* bare, unpassivated (001) surface of the monoclinic polymorph of HfO2, surface Hf atom (bonded to 6 O; 0.8 Å below the adsorbate-free surface's top heavy atom) beside intact adsorbed Si2H6, adsorbed at an areal density of 0.95/nm²: r²SCAN+rVV10 (remark: the surface is metastable, as it has a lower form; at best metastable, as a reacted form is lower; a bond of the surface opens) shortest bond length Hf-O 2.04 Å, longest bond length Hf-O 2.22 Å